DFT results

r2SCAN run on LiSbTe₂ (R3̄m) finished: atomic volume = 28.7 Å³ per atom
HSE06 run on cesium indium gallium sulfide (Cs₃InGa₂S₆) (C2/c) finished: calculated minimum direct band gap = 4.05 eV